First-principles data

| Crystal | Space group | Method | net magnetic moment μ [μ_B/atom] |
|---|---|---|---|
| NaInGe | P4/nmm, no. 129 | r2SCAN | 0.00 |